DFT results

According to vdW-DF2, Ag₂O [R3̄m] (+2.4% (0001) biaxial strain) has a density of states N(E) averaged over approximately E_F ± 0.2 eV of 0.731 states/eV per atom, a strain energy per atom of 1.815 meV atom⁻¹ and a half-trace of the in-plane stress tensor (compression negative) of 0.968 GPa.
At the OFR2 level, Y₂CAt₂ [P3̄m1] (constrained to the In₂CAt₂ lattice) shows a density of states N(E) averaged over approximately E_F ± 0.2 eV of 0.086 states/eV per atom.